Computed values

We ran PBEsol on r2SCAN geometries on Au dissolved in palladium silicide in #189 (chemical potentials bounded by the elemental phases or spontaneous vacancy formation, competing compounds not considered) (remark: the same calculation in r2SCAN missed its lab check) and found that its equilibrium activation energy of diffusion by Pd vacancies, from its most stable site (Pd-rich) is 3.70 eV and its equilibrium activation energy of diffusion by Pd vacancies, from its most stable site (Si-rich) is 1.65 eV.